DFT results

Nb impurity at the (11-23) symmetric tilt boundary with [1-100] tilt axis in hexagonal close-packed Ru (solute on the most highly compressed Ru site, 0.83 nm² of boundary per solute atom) was studied in DFT (r2SCAN) (remark: this method missed its lab check), where its segregation energy relative to a substitutional site in bulk Ru (negative = favorable segregation) equals -0.04 eV.